At the GGA-PBEsol level, the band of the antisymmetric Hf-Cl stretch of Cl bonded to Hf (one mode per cell) at the reacting site before the step O-H* + O-HfCl3* → (O)2HfCl2* + HCl (earlier: HfCl4 binds at O-H and loses Cl as HCl) on amorphous SiO2 surface with 4.1 OH groups per nm² (supercell cross-section 1.5 nm²) (remark: such values missed their lab check in r2SCAN+rVV10; one small patch, and a learned potential made the glass; less sure, as it couples to atoms that were held) shows a harm. freq. of 324 cm⁻¹.
At the GGA-PBEsol level, the band of the bend of SiH bonded to Ru and three Si (the lower in wavenumber of 2 such; one mode per cell) at the reacting site after the step Si-H* + RuCp2 → Si-Ru(C5H5)* + CpH on H-terminated Si(100)-(2×1) (one H per dimer atom) (supercell cross-section 1.2 nm²) (remark: the product may have lower forms) shows a harm. freq. of 548 cm⁻¹.